crystal	symmetry	system	method	remark	result
Bi2O4Sr	No. 166	-	Meep, on r2SCAN with the gap of HSE06	-	extinction ratio of the wire grid at 193 nm 37.0 dB; wire-grid transmission for the passed polarisation at 193 nm 29 %
Ba4BrI3K8SSe11Y4	No. 11	gap: HSE06, wavelength: 193, period: 100, width: 28, height: 150	Meep, on r2SCAN with the gap of HSE06	-	extinction ratio of the wire grid at 193 nm 46.8 dB; wire-grid transmission for the passed polarisation at 193 nm 33 %
AsBr2Y2	No. 194	-	Meep, on r2SCAN	-	extinction ratio of the wire grid at 193 nm 33.4 dB; wire-grid transmission for the passed polarisation at 193 nm 27 %
GaNbO4	P2/c	gap: HSE06, wavelength: 193, period: 100, width: 30, height: 150	an index that was given by hand	with an index that was given by hand	extinction ratio of the wire grid at 193 nm 53.8 dB; wire-grid transmission for the passed polarisation at 193 nm 27 %; refractive index n of the film at 193 nm 2.22; optical constant k of the film at 193 nm 1.19